{"formula": "GaSb", "sg": "F-43m", "case": "in compression along [111], other stresses relaxed", "xc": "r²SCAN", "remark": "not checked against measurements; in r2SCAN an instability sets in before the peak", "theoretical compressive strength at the first true-stress peak [GPa]": 15.5, "engineering compressive strain at the ideal compressive strength [%]": 18, "ideal strength to Young's modulus ratio": 0.152}
{"formula": "3R-MoS2", "sg": "R3m", "case": "Au on Mo's site", "xc": "DD-RSH-CAM", "highest stable defect charge state [e]": 0.00}